Computed values

- tetragonal Ca₂ScPd₄Ga₃ (space group P4̄m2): DFT (r2SCAN) optical reflectivity R at 450 nm 48 %, optical reflectivity R at 550 nm 60 %, optical reflectivity R at 633 nm 61 %, optical reflectivity R at 650 nm 61 %